Simulation summary

Task: estimate the HSE06 result for Rh6ZnAgGa4 (I4/mmm).
Answer: density of states within about 0.4 eV of the Fermi energy 0.250 states/eV per atom and enthalpy of mixing ΔH_mix from the P4/mmm end members Rh3ZnGa2 and Rh3AgGa2 18.13 meV atom⁻¹

Q: What does TASK give for Li3NbO4 (I4/mmm)?
A: The computed band gap is 2.07 eV.